Simulation summary

GeSbTe3 [R-3], electrons / HSE06 with spin–orbit coupling / Seebeck coefficient S at room temperature and doping concentration 1e+18 cm⁻³: -208 μV K⁻¹ / Seebeck coefficient S at room temperature and doping concentration 1e+19 cm⁻³: -77 μV K⁻¹ / Seebeck coefficient S at room temperature and doping concentration 1e+20 cm⁻³: -72 μV K⁻¹
cesium iron sulfide (CsFe2S3) [Cmcm], temp. 300 K / r²SCAN+rVV10 / κL: 2.2 W/mK / lattice thermal conductivity κ_pure of isotopically pure material: 2.2 W/mK / lattice thermal conductivity at a crystallite size of 100 nm: 1.8 W/mK / phonon thermal diffusivity: 1.4 mm²/s / CV/V: 1.52 MJ/(m³ K) / heat-capacity-weighted mean anharmonic linewidth relative to frequency (%): 1.9
mercury cadmium zinc telluride (Hg2Cd2ZnTe5) [I-4m2], electron transport / HSE06 with spin–orbit coupling / Seebeck coefficient S at T = 600 K and doping concentration 1e+18 cm⁻³: -240 μV K⁻¹ / Seebeck coefficient S at T = 600 K and doping concentration 1e+19 cm⁻³: -95 μV K⁻¹
potassium sodium rhenium hydride (KNaReH9) [Pnma] / r2SCAN / maximum phonon wavenumber: 2095 1/cm / first moment of the normalized phonon density of states: 907 1/cm / Debye temperature from the mean lattice vibrational frequency: 1740 K / maximum phonon gap width Δω_max: 807 1/cm / energy of zero-point lattice vibrations: 168.7 meV atom⁻¹ / gravimetric heat capacity at constant volume (298 K): 0.512 kJ/(kg K)
palladium gallium fluoride (PdGaF6) [P-1] / r2SCAN (remark: without LO-TO splitting) / highest optical phonon frequency at Γ: 613 1/cm
1T-ZrS2 [P-3m1] / HSE06 with spin–orbit coupling / undoped thermopower S at 900 K with relaxation time inversely proportional to the DOS: 314 μV K⁻¹
strontium bismuth arsenide (Sr3BiAs) [Pmmn], electron transport / HSE06 with spin–orbit coupling / Seebeck coefficient S at T = 600 K and doping concentration 1e+18 cm⁻³: -505 μV K⁻¹ / Seebeck coefficient S at T = 600 K and doping concentration 1e+19 cm⁻³: -322 μV K⁻¹ / Seebeck coefficient S at T = 600 K and doping concentration 1e+20 cm⁻³: -186 μV K⁻¹ / Seebeck coefficient S at T = 600 K and doping concentration 1e+21 cm⁻³: -103 μV K⁻¹
zinc tin oxide (ZnSnO2) [C2/m] / r2SCAN (remark: without LO-TO splitting) / highest optical phonon frequency at Γ: 591 1/cm
W3Mo [Fm-3m] / PBEsol with spin–orbit coupling / intraband plasma frequency Ωp: 6.8 eV / ⟨v_F²⟩^(1/2): 0.82 ×10⁶ m/s / DOS at EF summed over both spin channels: 0.41 per eV per atom / electron-phonon coupling strength: 0.28 / electron-phonon coupling parameter for transport: 0.27 / phonon energy ħω where cumulative λtr(ω) reaches λtr/2: 21 meV
strontium lanthanum tantalum nitride (Sr2LaTaN4) [Pmn2_1] / r2SCAN / maximum phonon wavenumber: 806 1/cm / highest long-wavelength LO phonon frequency ωLO: 797 1/cm / first moment of the normalized phonon density of states: 299 1/cm / Debye temperature from the mean lattice vibrational frequency: 573 K / maximum phonon gap width Δω_max: 76 1/cm / energy of zero-point lattice vibrations: 55.6 meV atom⁻¹
hafnium titanium nitride (HfTiN2) [R-3m] / r2SCAN / intrinsic resistivity at 300 K: 22 uOhm cm
RbAuBr2Cl2 [C2/c] / r²SCAN+rVV10 / root-mean-square displacement of bromine atoms along a at 298 K: 0.198 Å / u_rms(Br) along b at 298 K: 0.159 Å / rms displacement of Br along c at 298 K: 0.172 Å / root-mean-square displacement of chlorine atoms along a at 298 K: 0.173 Å / u_rms(Cl) along b at 298 K: 0.188 Å / rms displacement of Cl along c at 298 K: 0.183 Å
HfVSi2O7 [C2] / r²SCAN+U and HSE06 / total (electronic + ionic) dielectric constant: 9
BaSe2F10 [C2/c], electron transport / HSE06 with spin–orbit coupling / Seebeck coefficient S at T = 600 K and doping concentration 1e+18 cm⁻³: -744 μV K⁻¹ / Seebeck coefficient S at T = 600 K and doping concentration 1e+19 cm⁻³: -545 μV K⁻¹ / Seebeck coefficient S at T = 600 K and doping concentration 1e+20 cm⁻³: -348 μV K⁻¹ / Seebeck coefficient S at T = 600 K and doping concentration 1e+21 cm⁻³: -154 μV K⁻¹
YBiSe3 [R3m] / r²SCAN+rVV10 and r²SCAN / highest electromechanical coupling k² in the thickness-shear mode: 4.1 % / maximum e31,f of a clamped film: 0.67 C/m² / energy harvesting figure of merit in the optimum orientation: 1.4 GPa
Y3SbO7 [Cmcm] / r2SCAN (remark: without LO-TO splitting) / highest optical phonon frequency at Γ: 798 1/cm